| crystal | functional | remark | substitutional C energy relative to the most stable C site there [eV] | energy of interstitial C above the most favourable C configuration there [eV] |
|---|---|---|---|---|
| C diffusion along the Σ5 (001) twist grain boundary in fcc Rh | RPBE | the same calculation in r2SCAN missed its lab check | 1.00 | 0.00 |
| C diffusion in bulk hcp Ru | DFT (r2SCAN) | this method missed its lab check | 1.90 | 0.00 |